Simulation summary

transition-state theory on r2SCAN+rVV10 gives dichlorobis(cyclopentadienyl)hafnium adsorbed on a full inhibitor layer of acetic acid (bound by AcOH → C2H3O2* + ½ H2; 7.6 per nm²), less one molecule per cell, on clean ruthenium (0001) surface (in-plane cell area 1.57 nm², pressure of the gas 10 Pa) (remark: not checked against measurements; with estimated vibrations) a log₁₀ of the equilibrium fractional surface coverage of the undissociated molecule at 250 °C, reactions excluded of -9.9.